Calculated properties

compound & symmetry & system & theory & remark & result \\
\hline
thermal Mo(CO)6–H2–NH3 ABC ALD cycle for Mo2N on the Mo/N-terminated (001) face of β-Mo2N & - & doses: 10 Pa for 2 s then 100 Pa for 10 s then 100 Pa for 10 s, with 5 s purges & a mean-field microkinetic model on rev-vdW-DF2 (worse than guessing on published processes) & this model missed its lab check; the model lacks some of a nitride's states, so a lack of growth may be false; growth from the precursor alone may be false; the model has no sink for the precursor's carbon, so any that stays limits growth; saturation is unsure, as dense layers rebuild the surface; unlimited, CVD-like growth from an endless supply of gas, off the film's composition, with solid C favoured; the amount may depend on the film's assumed reach; the precursor alone deposits more if its residues can form a compound & net Mo atom uptake per ALD cycle at 400 °C 3000 atoms/nm²; net N atom uptake per ALD cycle at 400 °C 3000 atoms/nm² \\
amorphous multicomponent oxide with In, Ga and Zn cations in a mole ratio of 1:1:2 & - & In atom (bonded to 6 O; 3.82 Å from the defect) at an O vacancy (charge +2; the missing O was bonded to 1 In and 2 Ga; nearest metals Ga at 1.8 Å, In at 2.4 Å, Ga at 2.7 Å, Ga at 3.2 Å and In at 3.6 Å) & HSE06 on r2SCAN geometries & such values missed their lab check, which had only other elements; a learned potential made the glass & nuclear quadrupole interaction constant C_Q(¹¹⁵In) 120 MHz \\
tetragonal Ru2Al3 & I4/mmm, #139 & P_i defect, most stable site, P next to 2 Al and 4 Ru, P taken from P2 gas & r2SCAN+rVV10 on rescaled r2SCAN geometries & not checked against measurements & energy of solution ΔE_sol (ZPE not included) 1.51 eV; solution energy including r2SCAN zero-point energy 1.57 eV \\
amorphous InGaZnO4 with 6.9 OH per nm² & - & band of the Mo-Cl stretch of Cl bonded to Mo (mixed with the In-O stretch of OH bonded to Ga and In; one mode per cell) at the reacting site before the step O-MoO2Cl* + H2O → O-MoO2(OH)* + HCl (earlier: MoO2Cl2 binds at O-H and loses Cl as HCl), 1.2 nm² cell & r2SCAN+rVV10 & one small patch, and a learned potential made the glass; less sure, as it couples to atoms that were held & weight of the assigned motion in the band 38 % \\
polar orthorhombic (Pca21) ZrO2 with Mg on 6.25% of the cation sites and Mo on 6.25% of the cation sites & - & stress-free, one quasi-random Zr28Mg2Mo2O64 cell, uniform polarization reversal through the tetragonal structure & r2SCAN+rVV10 & not checked against measurements & energy barrier to polarisation reversal, ΔE_b 22.9 meV per formula unit; energy difference between the reversed and initial states at fixed dopant positions -0.8 meV per formula unit; half the switched polarization along c 52.8 μC/cm² \\
monoclinic HfO2 & P21/c & W on Hf's site next to interstitial H, net spin 2 μB at charge -1 and 1 μB at charge -2, in a metastable form at charge -2 & DD-r2SCAN & such values missed their lab check & Franck–Condon shift d_FC in charge state -1, from the geometry of charge state -2 1.33 eV; electron–phonon coupling strength (Huang–Rhys factor) in charge state -1, from the geometry of charge state -2 46; effective harmonic phonon energy of the q = -1 potential energy curve in the -1/-2 configuration coordinate diagram 25 meV; effective harmonic phonon energy of the q = -2 potential energy curve in the -1/-2 configuration coordinate diagram 22 meV \\
polar orthorhombic (Pca21) ZrO2 with Nd on 6.25% of the cation sites and compensating vacancies on 1.56% of the O sites & - & (001) film at 0% biaxial strain, one quasi-random Zr30Nd2O63 cell & r2SCAN+rVV10 & - & average transverse effective charge Z*_T of Nd 4.18 e; average transverse effective charge Z*_T of Zr 5.35 e; average transverse effective charge Z*_T of O -2.68 e \\
reaction HI* → H* + I* on Al-terminated θ-CuAl2(001) precovered with 6.8 I per nm² & - & 1.46 nm² cell & optB88-vdW//rev-vdW-DF2 & not checked against measurements; the surface itself rearranges & reaction energy at infinite separation of the adsorbed species -0.31 eV \\
acetic acid adsorbed on bare rutile GeO2(110) & - & coverage 0.93 per nm², reacted: split into C2H3O2 (on Ge) and H (on O), 1 O-H bond opened & RPBE-D3//r2SCAN+rVV10 & depends on the slab's thickness; other products may be lower & energy of reactive adsorption from the gas phase, negative for exothermic adsorption -1.90 eV \\
V_O in a-In-Zn-O (In:Zn = 1:1) & - & mean over sites & DD-PBE0 & a learned potential made the glass; not checked against measurements; leaves out sites that trap nothing, so probably too deep for the whole film; some of its traps are shallow in r2SCAN, and may ionise in a larger cell & (2+/0) CTL below the CBM -0.01 eV; (+2/0) charge transition level below the conduction band minimum, after any downhill hop in each charge state -0.16 eV \\
CuAu-I ordered In0.5Ga0.5As & - & nearest-neighbor C_As–Te_As pair, In and Ga in alternate (001) planes (the real alloy is mostly random), charge 0, atom: Te with 2 Ga at 2.74 to 2.85 Å and 2 In at 2.84 Å, part of the defect & r2SCAN & - & Te Bader charge q (ground state) -0.55 e \\
hexagonal GaN & - & nearest-neighbor Cd_Ga–V_N pair, charge +1, spin 1/2, about Cs symmetry, nucleus: Ga with 3 N at 1.89 to 1.90 Å, 3.18 Å from the atom with the most spin, mean of 2 alike & HSE06 & this charge is never the stable one & C_Q(⁶⁹Ga) 81.3 MHz; asymmetry parameter η 0.03; net spin within the atom's Voronoi cell 0.149 electrons; integrated s spin density inside the atomic PAW sphere 0.004 electrons; spin-up minus spin-down p occupation in the atom's PAW sphere 0.040 electrons; d-projected spin magnetization within the atom's PAW sphere 0.008 electrons \\
quartz (SiO2) & P3_221, #154 & nearest-neighbor P_Si–Zr_Si pair, charge 0, spin 1/2, about C1 symmetry, nucleus: Zr with 5 O at 1.92 to 2.76 Å, part of the defect, 3.15 Å from the atom with the most spin & HSE06 & this charge is never the stable one; the isotropic part is numerically unsure by about 3 MHz; the isotropic part lacks core polarization & isotropic component of the ⁹¹Zr hyperfine tensor -2.07 MHz \\
Sn at the coincidence boundary between Cu (111) and Mo (110) & - & one solute atom per 1.11 nm², matched at 10:8 surface cells, rotated by 5.3°, Mo strained by 0.3% and -1.7% & RPBE & not checked against measurements; an idealized interface, with no sites tried inside the Mo & min E_seg vs. substitutional solute in bulk Cu (E_seg < 0: segregation favored) -0.47 eV \\
additional molybdenum atom in the amorphous MgAl2O4 matrix & - & charge +3, mean over cells & r2SCAN & a learned potential made the glass & Bader atomic charge of Mo at the TS of the hop 1.75 e; total spin magnetic moment at the top of the migration barrier 3 Bohr magnetons; shortest interatomic distance to Mo at the migration transition state 1.92 angstrom; E_strain of the glass (transition state of migration) 8.09 eV \\
amorphous Ga-Zn oxide (Ga:Zn = 5:1) & - & O atom (bonded to 2 Ga and 1 Zn; 3.48 Å from the defect) at interstitial H (charge -1; as a hydroxyl; nearest metals Ga at 2.5 Å, Ga at 2.8 Å, Ga at 2.8 Å, Ga at 2.8 Å and Zn at 3.2 Å) & HSE06 on r2SCAN geometries & such values missed their lab check; a learned potential made the glass; metals trap two of the electrons & nuclear quadrupole coupling constant C_Q of ¹⁷O 5.13 MHz \\
a Si vacancy near the interface of Si2N2O on Si(001) & - & 9.0 Å into the Si from interface 2, at a site bonded to 4 Si & HISS & one site in one model; the defect moves or rebonds away from this site; a broken-symmetry spin state; the same calculation in HSE06 missed its lab check & thermodynamic charge-state transition energy (0/-1) from the top of the silicon valence band 1.00 eV \\
one Cd atom on a free-standing trigonal-prismatic (1H) WSe2 monolayer missing two adjacent Se atoms from its upper face & - & - & HSE06+rVV10 on r2SCAN+rVV10 geometries & the same calculation in r2SCAN+rVV10 missed its lab check & E_bind at the most favourable binding site, free-atom reference, positive when bound 0.75 eV; E_TS − E_free atom for penetration through the sheet 3.64 eV; energy change from an adatom on the pristine sheet to the most stable site -0.51 eV; energy difference between the penetration transition state and an adatom on the pristine sheet, positive if the transition state is higher 3.89 eV \\
the reaction NH* → H* + N* on Ru(10-15) precovered with 8.9 NH per nm² & - & 1.35 nm² cell & harmonic transition-state theory on RPBE//rev-vdW-DF2 & the layer rearranges into a higher form than its reference, and a lower one may exist & log10(k_1/s⁻¹), forward step, T = 200 °C 5.1; log10(k_1/s⁻¹), forward step, T = 300 °C 6.5; log10(k_1/s⁻¹), forward step, T = 400 °C 7.6; log10 of the backward rate constant in site⁻¹ s⁻¹ at 300 °C and unit coverages 5.7 \\
amorphous multicomponent oxide with In, Ga and Zn cations in a mole ratio of 1:1:4 & - & O atom (neighbours Ga at 1.83 Å (which has 4 O), Zn at 1.92 Å (4 O), In at 2.09 Å (6 O)), defect-free, quenched sample 6, 1 eV broadening, energy scale calibrated to ZnO's measured peak & LAK with a full core hole on r2SCAN geometries & not checked against measurements; a learned potential made the glass & X-ray absorption cross-section σ at O K-edge peak 1 of 2 1.10 Mb; maximum cross-section σ_max of O K-edge absorption peak 2 of 2 0.59 Mb \\
bare Mo(110) & - & surface Mo atom (bonded to H and 10 Mo; level with the adsorbate-free surface's top heavy atom) beside reacted Hf(MeCp)2Me(OMe) (rearranged), coverage 0.65 per nm² & r2SCAN on r2SCAN+rVV10 geometries & other products may be lower & ground-state q_Bader(Mo) 0.12 e; Bader charge on core-ionised Mo, counting the hole's positive charge -0.32 e \\
aqueous cleavage of the Si-O bond of Si(OSi(OH)3)F2-OSi(OH)3 (a cluster model of SiO2) by HF2⁻ & - & 3 further explicit waters, etchant at 1 mol/L, associative path & PBE0-D3(BJ)/SMD//B3LYP-D4 & this method missed its lab check & free energy of the Si–O bond-breaking transition state TS4 relative to the isolated reactants at 25 °C 5.6 kJ mol⁻¹; Gibbs free energy of the product complex relative to the separated reactants at 25 °C -23.6 kJ mol⁻¹ \\
amorphous Ga2O3 & - & Ga atom (bonded to 5 O at 1.83 to 2.29 Å), defect-free, quenched sample 7 & HSE06 on r2SCAN geometries & such values missed their lab check; a learned potential made the glass & C_Q(⁷¹Ga) 19.0 MHz \\
wurtzite AlN & P6_3mc, #186 & vanadium-on-Al substitution, charge +1, spin 1/2, about Cs symmetry, nucleus: Al with 4 N at 1.88 to 1.93 Å, 3.13 Å from the atom with the most spin, mean of 2 alike & PBEsol on HSE06 geometries & not a gapped ground state in this method; sensitive to the k-mesh; the isotropic part lacks core polarization & a_iso(²⁷Al) 9.38 MHz; ²⁷Al dipolar hyperfine coupling b (A_∥ = a_iso + 2b) 0.94 MHz \\